Simulation summary

Q: What does phonons alone in r2SCAN, at 300 K give for Ti4NbN4 (I4/m)?
A: The mean free path of electrons at 300 K in r2SCAN is 4.1 nm.